We ran PBEsol ΔSCF on r2SCAN+rVV10 geometries on a surface Ti atom (bonded to 5 N, and to N of the adsorbate; 0.1 Å below the adsorbate-free surface's top heavy atom) beside intact adsorbed 1,2,4-triazole on bare TiN(100) (coverage 0.86 per nm²) (remark: its lab check passed, but had no case like this; its calibration, in a metal, may not carry over) and found that its core-level Ti 2p3/2 binding energy (from the Fermi level, calibrated to one measured line) is 454.84 eV. When a vacancy of Sb in free-standing monolayer antimonene (buckled honeycomb) is calculated with HSE06 (remark: the spin is unsure; such sites, shapes and spins missed their lab check), the net spin moment (charge -1) is 2 μB. When an F atom (bonded to 2 Ru of the surface) of reacted hexafluorobutadiene (split into F (on Ru) and C4F5 (on O and Ru)) on (2×2)-O/Ru(0001) (0.25 ML, hcp hollow) (surface coverage 0.99 nm⁻²) is calculated with RPBE ΔSCF on r2SCAN+rVV10 geometries (remark: not checked against measurements; other products may be lower), the core-level F 1s binding-energy shift (relative to F bonded to C in gaseous C4F6, 1.31 Å from its heavy neighbour, after adding the adsorbate-free surface's work function) is -6.64 eV. When the reaction SiBr3Cl* → SiBr2Cl* + Br* on Si-terminated ZrSi2(021) (axes c < a < b) is calculated with harmonic transition-state theory on r2SCAN+rVV10//rev-vdW-DF2 (remark: the same calculation in rev-vdW-DF2 missed its lab check on barriers), the log10 of the forward rate constant in s⁻¹ (200 °C) is 9.8, the log10 of the forward rate constant in s⁻¹ (300 °C) is 10.3, the log10 of the forward rate constant in s⁻¹ (400 °C) is 10.7, the log10 of the backward rate constant in s⁻¹ (300 °C, per site at unit coverages) is -7.1 and the log10 of the reaction probability per collision from the gas (300 °C) is -2.8. When the nearest metal to an H on metal at interstitial H (charge -1) in amorphous In-Ga oxide (In:Ga = 1:2) is calculated with HSE06 on r2SCAN geometries (remark: such values missed their lab check; a learned potential made the glass; some sites include a lasting rearrangement of the glass; most sites probably have a lower form), the size of the quadrupole coupling C_Q of ⁷¹Ga (mean over 4 sites where that is Ga) is 20.9 MHz, the size of the quadrupole coupling C_Q of ⁷¹Ga (lowest of 4 sites where that is Ga) is 10.7 MHz, the size of the quadrupole coupling C_Q of ⁷¹Ga (highest of 4 sites where that is Ga) is 30.4 MHz and the scatter (1σ) of the size of the quadrupole coupling C_Q of ⁷¹Ga (over 4 sites where that is Ga) is 8.8 MHz. We ran CCSD(T) with measured sublimation enthalpies and rev-vdW-DF2's formation energy of the solid on the reaction MoO2Br2(g) + 5 SiH4(g) → MoSi2(s) + SiBr2(g) + 2 SiO(g) + 10 H2(g) and found that its reaction enthalpy at 298 K is -0.01 eV. When an O atom (in C5H7O2; bonded to C, and to Al of the surface; O-C 1.37 Å, O-surface Al 1.75 Å) of reacted acetylacetone (enol) (split into C5H7O2 (on Al and N) and H (on N)) on bare AlN(101̄0) surface (surface coverage 1.08 nm⁻²) is calculated with PBEsol ΔSCF on r2SCAN+rVV10 geometries (remark: its lab check passed, but had no case like this; other products may be lower), the core-level O 1s binding energy (from the vacuum level of the adsorbate-free surface, calibrated to one measured line) is 536.05 eV. We ran PBEsol on monoclinic (P21/c) Hf0.5Zr0.5O2 with S on 3.12% of the anion sites (0 GPa, Hf₁₆Zr₁₆O₆₂S₂ quasirandom supercell, single configuration) and found that its mean static permittivity (at fixed strain) is 20.7, its lowest principal static permittivity (at fixed strain) is 16.9, its middle principal static permittivity (at fixed strain) is 21.6 and its highest principal static permittivity (at fixed strain) is 23.7. We ran ωB97X-D3(BJ) on gaseous Al(CF3)Cl⁻ (singlet, anion of: chloro(trifluoromethyl)aluminium) and found that its Al-C distance is 2.147 Å, its Al-Cl distance is 2.253 Å and its C-Al-Cl angle is 93 degrees. We ran PBE0-D3(BJ)/SMD//B3LYP-D4 with no outer waters on the aqueous conversion of [RuO3(OH)2]²⁻ (trigonal bipyramidal, triplet) to [RuO3(OH)2]²⁻ (trigonal bipyramidal, singlet) (remark: not checked against measurements) and found that its standard Gibbs energy change at 25 °C is 65.5 kJ/mol. When the reaction H* + H* → H2(g) (recombinative desorption) at the two atoms of one dimer (Ge-H and Ge-H) on H-covered Si(001)-2×1, with its top layer of Ge (A = 2.36 nm² per surface cell) is calculated with r2SCAN+rVV10 (remark: this method missed its lab check on barriers), the activation barrier is 2.28 eV and the reverse barrier (from the adsorbed products) is 0.82 eV. We ran rev-vdW-DF2 on the surface step NH₂* + O* → NH* + OH* on the (111) face of iridium (remark: this method missed its lab check) and found that its activation barrier from the separately adsorbed reactants is 1.08 eV.